Calculated properties

Q: What does MACE-MPA-0+D3(BJ) (machine-learned potential) give for Cd2SiGeN4 (space group I-4, No. 82)?
A: The energy of formation is -0.41 eV/atom.

Task: estimate the PBEsol result for K2NaCuF6 (space group Fm-3m).
Answer: energy of formation -2.31 eV/atom

Task: estimate the r2SCAN+SOC result for BaLaZn2In2 (space group P-3m1, No. 164).
Answer: energy of formation -0.54 eV/atom

Q: What does LDA give for RbHgP (space group P4/nmm, No. 129)?
A: The energy of formation is -0.24 eV/atom.

Q: What does rSCAN give for LaNi2Ga (space group R-3m, No. 166) (remark: doubtful: it includes the strain energy of another functional's geometry)?
A: The energy of formation is -0.51 eV/atom.

Task: estimate the r²SCAN result for BaGa3Mg (space group I4mm, No. 107).
Answer: energy of formation -0.38 eV/atom

Q: What does PET-MAD-S 1.6 (machine-learned potential) give for MoNbCSn (space group P-3m1, No. 164)?
A: The energy of formation is -0.27 eV/atom.

Task: estimate the HSE06 result for tetragonal silver indium sulfide.
Answer: energy of formation -0.57 eV/atom